formula & system & functional & remark & result \\
\hline
clean Ge(100)-p(2×2) with buckled dimers & one impact of a neutral 50 eV Ar atom, normal-incidence trajectory aimed 0.1 Å off the centre of the widest gap between topmost atoms, 1.88 Å from Ge 1.6 Å below the top and 0.26 Å from Ge 3.0 Å below the top, slab at 0 K & r2SCAN meta-GGA & not checked against measurements; not converged with the k-mesh; one trajectory, not a mean; too near zero to tell its sign & residual energy change ΔE (relaxed slab and departed species at rest minus unperturbed slab and free projectile) 0.36 eV \\
initially bare monoclinic HfO2(-111), after adding 10.7 HF per nm² & one impact of a neutral 25 eV Ar atom, incident along the normal, aimed at a point 0.1 Å from the highest Hf atom, on a line that passes 1.08 Å from F 1.5 Å above the top and 1.79 Å from F 0.9 Å above the top, slab at 0 K & r2SCAN+rVV10 on r2SCAN geometries & not checked against measurements; a longer run might end differently; one trajectory, not a mean & residual energy change ΔE (relaxed slab and departed species at rest minus unperturbed slab and free projectile) 2.74 eV \\
Mo(110) with 0.5 ML O in threefold hollows, (2×1) & one impact of a neutral 50 eV Ar atom, incident at 75° from the normal, on a line that passes 1.74 Å from O 1.1 Å above the top and 1.92 Å from O 1.1 Å above the top, slab at 0 K & PBEsol on r2SCAN geometries & not checked against measurements; one trajectory, not a mean & residual energy change ΔE (relaxed slab and departed species at rest minus unperturbed slab and free projectile) 0.34 eV \\
GaN(0001) with 75% of a monolayer of Cl, counted per top Ga atom & one impact of a neutral 25 eV Kr atom, incident at 0° to the surface normal, trajectory 1.42 Å from Cl (height 1.8 Å above the top) and 0.16 Å from Ga (depth 0.1 Å below the top), 0 K slab & r2SCAN meta-GGA & not checked against measurements; one trajectory, not a mean; too near zero to tell its sign & residual energy change ΔE (relaxed slab and departed species at rest minus unperturbed slab and free projectile) 0.01 eV \\
restructured variant of non-crystalline Si3N4 carrying both NH and F & one impact of a neutral 25 eV Br atom, incident along the surface normal, aim point 0.1 Å from the topmost Si, trajectory 0.69 Å from F (0.6 Å above the top) and 0.10 Å from Si (0.8 Å below the top), T = 0 K & r2SCAN+rVV10 on r2SCAN geometries & not checked against measurements; one trajectory, not a mean; a learned potential made the glass & post-impact energy change, relaxed slab holding the Br plus departed species at rest, referenced to the pristine slab plus free projectile 4.04 eV \\
Si(100)-2×1 fully covered by Br-Si-Si-Br dimers & one impact of a neutral 50 eV Ar atom, incident at 30° from the normal, on a line that passes 1.79 Å from Br 2.1 Å above the top and 1.40 Å from Si at the top, slab at 0 K & r2SCAN+rVV10 on r2SCAN geometries & not checked against measurements; one trajectory, not a mean & residual energy change ΔE (relaxed slab and departed species at rest minus unperturbed slab and free projectile) 3.66 eV \\
α-cristobalite SiO2(101), Si–H coverage 4.9 nm⁻² & one impact of a neutral 25 eV Ar atom, incident at 0° to the surface normal, trajectory 0.66 Å from H (height 0.8 Å above the top) and 1.16 Å from Si (depth 0.5 Å below the top), 0 K slab & PBEsol on r2SCAN geometries & not checked against measurements; an atom too slow to escape was removed all the same; one trajectory, not a mean & residual energy change ΔE (relaxed slab and departed species at rest minus unperturbed slab and free projectile) 4.35 eV \\
NH2/NH3 (3:1) on AlN(0001), one ligand per top Al atom & one impact of a neutral 50 eV Ar atom, incident along the normal, on a line that passes 0.88 Å from H 0.5 Å above the top and 0.77 Å from H 0.3 Å above the top, slab at 0 K & r2SCAN meta-GGA & not checked against measurements; a longer run might end differently; one trajectory, not a mean & residual energy change ΔE (relaxed slab and departed species at rest minus unperturbed slab and free projectile) 7.52 eV \\